Compound; Space group; Case; Theory; Average nearest-neighbor distance [angstrom]; min. Ge–1NN distance [angstrom]; Longest Ge bond length in the first coordination shell [angstrom]
Co4SiGe3; R3; +3% biaxial strain in the (0001) plane, other dimensions held; DFT (PBE); 2.350; 2.398; 2.966